In$_3$B$_2$P$_2$As$_3$ (space group #160); DFT (r2SCAN); frequency of the lowest Γ-point optical mode (negative values denote imaginary frequencies) 35.14 cm⁻¹
B$_4$P$_3$N (space group #44); RPA@r2SCAN; formation energy from the elements -0.2 eV/atom